Calculations on the reaction SiF4(g) → SiF3* + F* (dissociative adsorption; the two halves go to the two atoms of one dimer) at whichever two nearby dimer atoms give the lowest path (bare Si and bare Si) on unpassivated, adsorbate-free Si(001) surface, 2×1 (2.36 nm² cell) with transition-state theory on r2SCAN+rVV10 (remark: this method missed its lab check on barriers) yield a log10 of the rate of crossing the barrier in s⁻¹ (from the gas at 1 Torr, per free site, 400 °C) of 1.0, a log10 of the rate of crossing the barrier in s⁻¹ (from the gas at 1 Torr, per free site, 600 °C) of 1.3, a log10 of the rate of crossing the barrier in s⁻¹ (from the gas at 1 Torr, per free site, 800 °C) of 1.6, a log10 of the rate of crossing the barrier in s⁻¹ (from the gas at 1 Torr, per free site, 1000 °C) of 1.8, a log10 of the rate constant of crossing the barrier in s⁻¹ (from the adsorbed state, 400 °C) of 8.6 and a log10 of the rate constant of crossing the barrier in s⁻¹ (from the adsorbed state, 600 °C) of 9.3.